DFT results

compound  system  theory  lowest optical phonon at the zone centre (negative if imaginary) [cm⁻¹]
ordered InTe0.5Se0.5  free-standing 2D crystal, -1% in-plane biaxial strain  DFT-PBE  36.15